DFT results

## adsorbed HfCl4 on fluorinated monoclinic-phase ZrO2(001) with a bridging F density of 7.5 nm⁻², 0.93 intact molecules per nm²
ωB97M-V//r2SCAN+rVV10 results
remark: not checked against measurements
adsorption energy, defined as E(adsorbate/surface) − E(surface) − E(free adsorbate): -2.58 eV